First-principles data

Crystal, Case, Functional, Remark, Longest intra-adsorbate Al-I bond length [angstrom]
Al(acac)I2 adsorbed on Al-terminated Ni2Al3(10-11), acac: acetylacetonate, rev-vdW-DF2, "some starts fell apart, so it may be short-lived", 2.58